Simulation summary

compound	space group	system	functional	remark	result
CsCuTiTe<sub>3</sub>	Cmcm, orthorhombic	-	r2SCAN+rVV10	-	magnetic moment 0.00 Bohr magnetons per atom
NpMo<sub>6</sub>S<sub>8</sub>	R-3, rhombohedral	-	r2SCAN meta-GGA	-	atomic volume 18.4 Å³/atom
ordered Zr<sub>0.25</sub>Ti<sub>0.75</sub>O<sub>2</sub>	C2/c, monoclinic	-	r2SCAN meta-GGA	-	magnetic moment 0.00 Bohr magnetons per atom
L12 LaPb3	Pm-3m	-	r2SCAN meta-GGA	-	density ρ 10.43 g/cc; energy relative to competing phases -18 meV atom⁻¹; cohesive energy per atom 3.65 eV atom⁻¹; density of states at the Fermi level 0.74 per eV per atom
V19S36	P1	-	HSE06 hybrid DFT	-	calculated band-gap energy 0.50 eV
Y<sub>6</sub>CdTcSi<sub>8</sub>O<sub>28</sub>	P1, triclinic	-	HSE06 hybrid DFT	-	calculated band-gap energy 3.72 eV
AcBi<sub>12</sub>Sc<sub>11</sub>O<sub>36</sub>	P1, triclinic	-	r2SCANh	-	density ρ 7.56 g/cc; energy relative to competing phases 43 meV atom⁻¹
Zn3Al2Sn3N8	Pc	-	DD-RSH-CAM with spin-orbit coupling	-	calculated energy by which the lowest direct gap exceeds the band gap with the DD-RSH-CAM functional 0.00 eV
half-Heusler YPdSb	-	(100) facet	r2SCAN meta-GGA	on (100), next to Pd	energy barrier for H<sub>2</sub> dissociation from the molecularly adsorbed state (r²SCAN) 0.23 eV; transition-state energy E<sub>TS</sub> for dissociative adsorption of H<sub>2</sub> (r²SCAN) -0.03 eV; energy of dissociatively adsorbed H<sub>2</sub> with adjacent fragments, using the r²SCAN functional -0.10 eV
Sr2TiGeO6	P4/mmm	(001) surface	r2SCAN meta-GGA	-	surface energy σ 1.20 J/m^2
Fe<sub>5</sub>Sn<sub>7</sub>	I4mm, tetragonal	-	r2SCAN meta-GGA	-	largest atomic magnetic moment 2.64 μB; magnetization 0.00 T; unsigned degree of spin polarisation at E<sub>F</sub> 0.00 %; energy by which FM order is favored over the best competing order -10 meV per magnetic atom
CdGeN<sub>2</sub>	I-42d, tetragonal	-	r2SCAN+rVV10	-	formation energy -0.16 eV atom⁻¹
LiMgMnIn<sub>14</sub>As<sub>16</sub>	Fmm2, orthorhombic	-	r2SCAN+rVV10	-	K<sub>0</sub> 58 GPa
Li<sub>4</sub>Mo<sub>3</sub>S<sub>5</sub>	P-1, triclinic	-	r2SCAN meta-GGA	-	atomic volume 16.1 Å³/atom
HgSn<sub>2</sub>Ge<sub>12</sub>As<sub>2</sub>	P-3m1, trigonal	-	r2SCAN+rVV10	-	atomic volume 24.0 Å³/atom
Nb<sub>4</sub>SiSeS<sub>3</sub>	I4/mcm, tetragonal	(110) facet	r2SCAN meta-GGA	-	surface energy σ 0.00 J/m^2